Simulation summary

* S_ad on PtSi(011) (Si termination), a, b, c labelled so that b < a < c, 1.3 S atoms per square nanometre, lowest-energy site: rev-vdW-DF2 height of S above the clean surface's top atoms 1.58 Å, distance from S to the nearest Si 2.05 Å, Bader charge of S -0.92 e